Simulation summary

[r2SCAN] La6PtO12 (R-3): La RMS displacement per axis at 0 K = 0.033 angstrom, Pt RMS displacement per axis at 0 K = 0.027 angstrom, O RMS displacement per axis at 0 K = 0.060 angstrom
[r2SCAN] monoclinic Ba2Mg3H10 (C2/m, #12): Ba RMS displacement per axis at 0 K = 0.040 angstrom, Mg RMS displacement per axis at 0 K = 0.059 angstrom, H RMS displacement per axis at 0 K = 0.146 angstrom